Crystal & Symmetry & Case & Method & Remark & Result \\
\hline
MnRu3 & Pmmn & -1.2% biaxial strain in the (001) plane & DFT-PBEsol & - & DOS within ~0.2 eV of E$_{F}$ 0.896 states/eV per atom; strain energy E$_{s}$ 8.034 meV atom⁻¹; average in-plane stress (tensile positive) -8.590 GPa \\
Au$_{8}$Ag$_{3}$ intermetallic & C2/m & - & OFR2 & doubtful: it includes the strain energy of another functional's geometry & ΔH$_{f}$ -0.05 eV/atom \\